Task: estimate the DSH result for Sc₄SrBaS₄Se₄ (space group C222).
Answer: theoretical band gap E_g 4.18 eV

Task: estimate the r2SCAN meta-GGA result for In₂ZnNb (space group P4/mmm).
Answer: density 8.579 g/cm³, average distance from each atom to its closest neighbor 2.974 Å, unit cell dimension a 4.246 Å, lattice parameter c 4.166 Å and average of the 12 shortest interatomic distances from the Zn site 2.983 Å

Task: estimate the HSE06 hybrid DFT result for Al₂La₆O (space group Fm-3m) (+1.5% uniaxial strain parallel to [110]).
Answer: theoretical band gap E_g 0.00 eV

Task: estimate the GGA-PBEsol result for cadmium selenogallate (CdGa₂Se₄) (space group P-42m) (at the lattice parameters of MgGa₂Se₄).
Answer: wavenumber of the lowest-lying optical phonon at the Brillouin zone centre (negative if imaginary) 56.91 1/cm